Computed values

crystal & space group & system & theory & remark & result \\
\hline
2H-MoS2 & P63/mmc & Cl on S's site, 2H polytype, at the measured lattice, charge +1, atom: Mo with 5 S at 2.39 to 2.40 Å and 1 Cl at 2.47 Å, 2.5 Å from the defect & DFT (r2SCAN) & - & Bader charge of Mo (ground state) 1.24 e; change in the Bader charge of Mo (from the perfect crystal) 0.00 e \\
gaseous PdCpF & - & name: (cyclopentadienyl)fluoropalladium & B2GP-PLYP-D3(BJ)//ωB97X-D3(BJ) & a ground state's spin is unsure & electronic energy of the singlet relative to the triplet -0.01 eV \\
nickel monoaluminide & Pm$\bar{3}$m & crystal surface cut parallel to the (6 $\bar{1}$ 1) plane, unreconstructed, vicinal to Al-ended (100), lowest-energy edge termination in PBEsol at midway chemical potentials, whose least coordinated atom is Al with 7 neighbours, with 1 fewer Al atom per period than the crystal and its terraces would have & LDA on rescaled PBEsol geometries & not checked against measurements & surface energy (chemical potentials midway between the pure elements' limits) 2.30 J/m² \\
amorphous SiO2 with 4.1 OH per nm² & - & surface O atom (bonded to Si, and to B of the adsorbate; 0.8 Å below the adsorbate-free surface's top heavy atom; one of 2 alike) beside the adsorbed product of the step O-H* + O-BCl2* → (O)2BCl* + HCl (earlier: BCl3 binds at O-H and loses Cl as HCl), coverage 0.69 per nm² & PBEsol ΔSCF on r²SCAN+rVV10 geometries & its lab check passed, but had no case like this; one small patch, and a learned potential made the glass; the surface is metastable, as it has a lower form; the product may have lower forms & core-level O 1s binding energy (from the vacuum level of the adsorbate-free surface, calibrated to one measured line) 538.42 eV; core-level O 1s binding-energy shift (relative to the substrate's own line) 0.26 eV \\
AuAl & P2$_{1}$/m & V_AuV_Al, angle between the a and c axes of 92° & RPBE & not checked against measurements & binding energy (positive if they attract) (Al vacancy and Au vacancy) 0.16 eV \\
Ga-doped layered hexagonal Al$_{0.75}$Sc$_{0.25}$N (8.33% of cation sites, layers held flat) & - & film constrained in plane to the (0001) net of the wurtzite phase, equibiaxial strain -1%, alloy modeled by one Al$_{32}$Sc$_{12}$Ga$_{4}$N$_{48}$ SQS & DFT (LDA) & not checked against measurements & energy relative to the wurtzite film 342.1 meV per formula unit \\
titanium monosilicide & Pnma & O atoms randomly occupying interstitial sites, defect-to-lattice-site ratio 6.2:100 & DFT (PBEsol) & - & typical distance from O to the nearest O 3.88 Å; typical distance from O to the nearest Si 1.71 Å; typical distance from O to the nearest Ti 1.98 Å; typical distance from Si to the nearest Si 2.40 Å; typical distance from Si to the nearest Ti 2.55 Å; typical distance from Ti to the nearest Ti 3.18 Å \\
CuCl$_{2}$ (001) surface & - & reaction Cu(en)* + 2 Cl* → Cu vacancy + CuCl2(en)(g) (en = ethylenediamine) at a top Cu atom (originally bonded to 4 Cl), lateral cell area of 1.67 nm² & r²SCAN+rVV10 & not checked against measurements; a lower magnetic state may exist & desorption energy of the etch product 2.63 eV \\